Simulation summary

With r²SCAN, we obtain for CaRh$_{2}$O$_{6}$ in P$\bar{3}$1m a shear modulus of 47.0 GPa, a Young's modulus of 123 GPa, a Poisson ratio of 0.31, a density of 4.99 g/cm³, a hydrostatic bulk modulus of 96.8 GPa and a universal anisotropy index of 0.73.

Calculations on CeRhSi3 in I4mm with r²SCAN yield a shear modulus of 64.7 GPa, a Young's modulus of 165 GPa, a Poisson ratio of 0.27, a density of 6.22 g/cm³, a hydrostatic bulk modulus of 120 GPa and a universal anisotropy index of 0.01.

Calculations on Ta$_{6}$V$_{5}$Ru in Immm with r²SCAN yield a shear modulus of 69.5 GPa, a Young's modulus of 185 GPa, a Poisson ratio of 0.33, a density of 12.6 g/cm³, a hydrostatic bulk modulus of 185 GPa and a universal anisotropy index of 0.03.

Calculations on CrP$_{3}$O$_{9}$ in P2$_{1}$/c with r2SCAN+U yield a shear modulus of 41.4 GPa, a Young's modulus of 99.2 GPa, a Poisson ratio of 0.20, a density of 2.50 g/cm³, a hydrostatic bulk modulus of 53.5 GPa and a universal anisotropy index of 0.50.